DFT results

compound; space group; theory; spectral width of the hyperbolic region [eV]; metric chroma (C*); CIELAB L*; CIELAB a*; CIE b*; smallest eigenvalue of the plasma frequency tensor [eV]
VW2MnB4; Pmm2; DFT-r2SCAN; 0.00; 4; 78.2; -1; 4; 3.85
V5Ge3; I4/mcm; DFT-r2SCAN; 0.00; 3; 78; 3; 2; 1.09